First-principles data

LDA run on orthorhombic Ga₂AlP₃ in Imm2, orthorhombic finished: ΔE relative to the Cm ordered structure (39% unlike pairs) = 1.071 meV per atom